* orthorhombic LaPd5Ge3 (space group Cmcm): r2SCAN average volume per atom 18.1 Å³/atom
* orthorhombic LiMg6Ga (space group Amm2): r2SCAN average volume per atom 20.9 Å³/atom
* Cs2MgSiO4 (space group Cmc21), neutral O vacancy, O-rich: r2SCAN+U formation energy 6.31 eV
* tetragonal MgZnSi2As4 (space group I-4): r2SCAN enthalpy of formation -0.34 eV atom⁻¹
* Cu2In2TeS3 (space group C2): HSE06 calculated E_g^dir 1.04 eV
* cubic Sr4Ta6O19 (space group I23): HSE06 calculated band gap 3.80 eV
* MoMn2B4 (space group Immm): r2SCAN rigidity modulus 205 GPa, Young's modulus (Y) 488 GPa
* orthorhombic Ba2ZrO3 (space group Immm): r2SCAN net magnetization 0.00 Bohr magnetons per atom
* orthorhombic YIrCu (space group Imma): r2SCAN+rVV10 bulk modulus K 159 GPa
* orthorhombic Y3Co (space group Pnma), (010) surface: RPBE (remark: on (010), with the saddle 0.49 eV below the gas) RPBE activation energy for H2O dissociation from the gas phase 0.00 eV
* orthorhombic FeRh6Ga5 (space group Cmmm), (010) surface: RPBE (remark: on (010), next to Rh) DFT-RPBE H2 dissociation barrier relative to the adsorbed molecule 0.08 eV, final-state energy E_FS for H2 dissociation (adjacent fragments, RPBE) -0.14 eV
* monoclinic Mg4Mo2O9 (space group C2/c): HSE06 (remark: without spin-orbit coupling) electron Fermi-surface complexity factor calculated with the HSE06 hybrid functional 1, HSE06 conduction-band effective mass in the light-mass direction 5.90 m_e, HSE06 electron effective mass along the heaviest direction 12.12 m_e, min[E_CB2(k) − E_CB1(k)] for k near the CBM (HSE06) 0.00 eV, assured n-type complexity factor calculated with the HSE06 hybrid functional 1, assured electron density-of-states effective mass (HSE06) 6.51 m_e
* orthorhombic Tm2MnGe4O12 (space group Cmme): r2SCAN+U bulk modulus K 136 GPa
* tetragonal Y2Rh2In (space group P4/mbm): r2SCAN enthalpy of formation -0.81 eV atom⁻¹
* tetragonal KNa2BN2 (space group I4/mmm), (101) surface: r2SCAN+rVV10 (remark: may be polar) surface energy σ 0.85 J/m^2
* orthorhombic holmium chromite (space group Pnma): r2SCAN+rVV10 (remark: 4f moments left out) net magnetization 0.00 Bohr magnetons per atom
* orthorhombic Y4HgSe2 (space group Cmcm), (023) surface: r2SCAN+rVV10 work function Φ 3.24 eV
* tetragonal HgZnGe2Sb4 (space group I-4): r2SCAN+rVV10 rigidity modulus 27 GPa, Young's modulus (Y) 70 GPa
* monoclinic Ag2HgGeTeSe3 (space group Cm): HSE06 with spin-orbit coupling HSE06 spin splitting at the conduction band minimum 20 meV, linear spin-splitting coefficient at the conduction band minimum (HSE06) 1.26 eV Å, Rashba character of the spin texture around the conduction band minimum in HSE06 70 %, fraction of the CBM spin texture along a single axis (HSE06) 93 %, HSE06 overall share of conduction-band-edge spins along a single axis 93 %, valley splitting at the valence band maximum (HSE06) 0.000 meV
* monoclinic sodium trivanadate (space group P2_1/m): r2SCAN (on a learned potential's structures, which DFT didn't relax again where its forces were small, with any size correction from that potential's own relaxations) (remark: here with no correction for the supercell's size) interstitial Cu migration barrier along the lowest-energy path 0.117 eV
* MnVO4 (space group C2/c): r2SCAN+U rigidity modulus 50 GPa, Young's modulus (Y) 122 GPa
* monoclinic CuC6O2NH4 (space group P2_1/c): r2SCAN+rVV10 enthalpy of formation -0.23 eV atom⁻¹
* orthorhombic TiTa2C3 (space group Immm), dilute Ge solute: r2SCAN enthalpy of dissolution per Ge atom 3.40 eV, enthalpy of dissolution per Ge atom at saturation 3.49 eV, Ge impurity relaxation volume Ω_rel 12.4 Å^3
* hexagonal barium aluminate (space group P6_3), interstitial Ag atom: r2SCAN, against HSE06's band edges depth of the donor charge transition level from the CBM 1.44 eV, deepest defect transition level, from the nearer of the VBM and CBM 1.44 eV, defect acceptor level above the valence band edge 4.36 eV
* ZrTi5ON5 (space group Cm), no spin: r2SCAN enthalpy of formation -2.05 eV atom⁻¹
* Nb3GaSi (space group Cmmm): r2SCAN elongation of the Wulff polyhedron 1.01, flatness of the equilibrium crystal shape 1, weighted surface energy of the Wulff shape 2.373 J/m^2, formation energy E_f of 5 nm NPs -0.306 eV atom⁻¹, sphericity Ψ of the equilibrium particle shape 0.96
* NaNbO2 (space group P63/mmc), (10-10) surface: r2SCAN surface energy σ 1.62 J/m^2
* Pu3InN (space group Pm-3m): r2SCAN average volume per atom 23.2 Å³/atom
* SrGa12O19 (space group P63/mmc): HSE06 calculated band gap 3.99 eV
* LiPH2Se2 (space group C2/m): r2SCAN+D4 enthalpy of formation -0.44 eV atom⁻¹
* monoclinic HgNi3O6 (space group C2/m): r2SCAN (remark: the magnetic order is undecided) maximum local magnetic moment 0.85 μ_B, saturation magnetisation μ_0M_s 0.00 T, absolute spin polarisation at the Fermi level 100 %, energy of the lowest non-ferromagnetic order relative to the ferromagnetic state -3 meV per magnetic atom
* tetragonal Co4Au5 (space group I4/mmm), (301) surface: r2SCAN work function Φ 4.95 eV